Simulation summary

crystal & case & functional & remark & result \\
\hline
a-InGaZnO4 (cooling rate 270 K/ps) & O atom (bonded to 1 In and 2 Ga at 1.88 to 2.15 Å), pristine, quenched model 4 & r2SCAN & such values missed their lab check; a learned potential made the glass; the sign means little, as η is near 1 & quadrupole coupling C_Q of ¹⁷O 5.29 MHz; field-gradient asymmetry η 0.96 \\
a-In–Ga–Zn–O with cation ratio In:Ga:Zn = 1:3:2 & O atom (bonded to 3 Ga at 1.86 Å), pristine, quenched model 1 & LAK on r2SCAN geometries & such values missed their lab check; a learned potential made the glass & quadrupole coupling C_Q of ¹⁷O 5.49 MHz \\
amorphous In-Ga-Zn oxide (In:Ga:Zn = 4:2:3) & O atom (bonded to 1 In and 2 Ga; 2.68 Å from the defect) at interstitial H (charge -1; as a hydroxyl; nearest metals Zn at 2.3 Å, Ga at 2.3 Å, Zn at 2.6 Å, Zn at 2.7 Å and In at 2.7 Å) & r2SCAN & such values missed their lab check; a learned potential made the glass; metals trap two of the electrons, and in HSE06 such forms are almost never as stable as charge +1 & quadrupole coupling C_Q of ¹⁷O 4.91 MHz; field-gradient asymmetry η 0.14 \\
amorphous In-Ga-Zn oxide (In:Ga:Zn = 2:2:1) & O atom (bonded to 3 In and 1 Ga; 2.52 Å from the defect) at interstitial H (charge +1; as a hydroxyl; nearest metals In at 2.5 Å, In at 2.7 Å, In at 2.7 Å, In at 2.7 Å and Zn at 2.7 Å) & LAK on r2SCAN geometries & such values missed their lab check; a learned potential made the glass; includes a lasting rearrangement of the glass; the sign means little, as η is near 1 & quadrupole coupling C_Q of ¹⁷O -1.52 MHz \\
a-In–Ga–Zn–O with cation ratio In:Ga:Zn = 4:1:1 & O atom (bonded to 2 In and 1 Ga; 3.55 Å from the defect) at an O vacancy (charge +2; the missing O was bonded to 2 In and 1 Ga; nearest metals In at 2.1 Å, In at 2.2 Å, Ga at 2.2 Å, In at 3.2 Å and In at 3.9 Å) & r2SCAN & such values missed their lab check; a learned potential made the glass & quadrupole coupling C_Q of ¹⁷O 4.78 MHz; field-gradient asymmetry η 0.53 \\
amorphous In-Ga-Zn oxide (In:Ga:Zn = 3:1:2) & O atom (neighbours Zn at 1.89 Å (which has 4 O), Zn at 1.99 Å (5 O), In at 2.15 Å (5 O), In at 2.39 Å (4 O); 3.57 Å from the defect) at an O vacancy (charge 0; the missing O was bonded to 2 In and 1 Ga; nearest metals In at 1.7 Å, In at 1.9 Å, Ga at 2.3 Å, In at 3.3 Å and In at 3.7 Å) & r2SCAN & such values missed their lab check; a learned potential made the glass; it may ionize in a larger cell & quadrupole coupling C_Q of ¹⁷O 1.83 MHz; field-gradient asymmetry η 0.84 \\
amorphous ternary oxide containing indium and gallium in a mole ratio of 3 to 1 & O atom (bonded to 3 In; 3.44 Å from the defect) at interstitial H (charge +1; as a hydroxyl; nearest metals In at 2.6 Å, In at 2.7 Å, In at 2.8 Å, In at 2.9 Å and In at 3.0 Å) & LAK on r2SCAN geometries & such values missed their lab check; a learned potential made the glass; includes a lasting rearrangement of the glass & quadrupole coupling C_Q of ¹⁷O 3.39 MHz \\
amorphous In-Ga-Zn oxide (In:Ga:Zn = 1:1:2) & O atom (bonded to 1 In, 1 Ga and 1 Zn; 2.94 Å from the defect) at interstitial H (charge -1; as H on metal; nearest metals Zn at 1.7 Å, In at 1.9 Å, Ga at 2.9 Å, Zn at 3.4 Å and Zn at 3.5 Å) & r2SCAN & such values missed their lab check; a learned potential made the glass; usually not the lowest form at this charge & quadrupole coupling C_Q of ¹⁷O 5.33 MHz; field-gradient asymmetry η 0.50 \\
a-In–Ga–Zn–O with cation ratio In:Ga:Zn = 1:1:4 & O atom (bonded to 3 Zn; 3.36 Å from the defect) at an O vacancy (charge 0; the missing O was bonded to 1 In and 3 Zn; nearest metals Zn at 1.5 Å, Zn at 1.7 Å, In at 1.9 Å, Zn at 2.5 Å and Zn at 3.6 Å) & HSE06 on r2SCAN geometries & such values missed their lab check; a learned potential made the glass & quadrupole coupling C_Q of ¹⁷O 3.97 MHz \\
amorphous Ga-Zn oxide (Ga:Zn = 1:5) & O atom (bonded to 2 Ga and 1 Zn; 2.91 Å from the defect) at an O vacancy (charge 0; the missing O was bonded to 2 Ga and 1 Zn; nearest metals Ga at 1.4 Å, Ga at 1.6 Å, Zn at 1.7 Å, Zn at 3.3 Å and Zn at 3.4 Å) & HSE06 on r2SCAN geometries & such values missed their lab check; a learned potential made the glass & quadrupole coupling C_Q of ¹⁷O 5.74 MHz \\
amorphous ternary oxide containing gallium and zinc in a mole ratio of 2 to 1 & O atom (neighbours Ga at 1.78 Å (which has 4 O), Zn at 1.91 Å (4 O), Zn at 1.93 Å (4 O); 2.27 Å from the defect) at an O vacancy holding one H (charge +1; as H on metal; the missing O was bonded to 2 Ga and 1 Zn; nearest metals Ga at 1.8 Å, Zn at 2.0 Å, Ga at 2.5 Å, Zn at 3.1 Å and Ga at 3.3 Å) & HSE06 on r2SCAN geometries & such values missed their lab check; a learned potential made the glass & quadrupole coupling C_Q of ¹⁷O 5.14 MHz; field-gradient asymmetry η 0.53 \\
non-crystalline Ga2O3 & O atom (bonded to 3 Ga; 2.90 Å from the defect) at an O vacancy holding two H (charge +2; as one H on metal and a hydroxyl; the missing O was bonded to 3 Ga; nearest metals Ga at 1.8 Å, Ga at 1.8 Å, Ga at 2.6 Å, Ga at 3.1 Å and Ga at 3.5 Å) & LAK on r2SCAN geometries & such values missed their lab check; a learned potential made the glass & quadrupole coupling C_Q of ¹⁷O 5.71 MHz \\